When a Zn atom (neighbours O at 1.89, 1.94 and 2.07 Å; H at 1.66 Å; nearest metal Zn at 2.73 Å; 1.66 Å from the defect) at an O vacancy holding one H (charge +1; as H on metal; the missing O was bonded to 4 Zn; nearest metals Zn at 1.9 Å, Zn at 2.0 Å, Zn at 2.0 Å, Zn at 2.4 Å and Zn at 3.1 Å) in amorphous GaZnO_x (Ga/Zn = 1/5) is calculated with r2SCAN (remark: such values missed their lab check; a learned potential made the glass), the zinc-67 quadrupolar coupling C_Q is 21.5 MHz and the asymmetry η_Q of the quadrupole coupling tensor is 0.87.